| formula | space group | case | theory | remark | result |
|---|---|---|---|---|---|
| bixbyite indium(III) oxide | - | vacant O site, charge +1, spin 1/2, about C1 symmetry, nucleus: In with 6 O at 2.17 to 2.28 Å, 3.36 Å from the atom with the most spin | r2SCAN on HSE06 geometries | probably depends on the cell's size | ¹¹⁵In nuclear quadrupole coupling constant 165 MHz; N↑ − N↓ in the atom's Voronoi cell 0.007 electrons |
| IGZO | P2/m | substitutional Sn impurity at the Ga site adjacent to an interstitial F atom, Ga and Zn ordered in rows, charge +1, spin 1/2, about Cs symmetry, nucleus: In with 6 O at 2.16 to 2.26 Å, 5.15 Å from the atom with the most spin | HSE | - | ¹¹⁵In nuclear quadrupole coupling constant 209 MHz; η 0.49; N↑ − N↓ in the atom's Voronoi cell -0.001 electrons; net p-electron spin within the atom's projector augmented-wave sphere -0.001 electrons |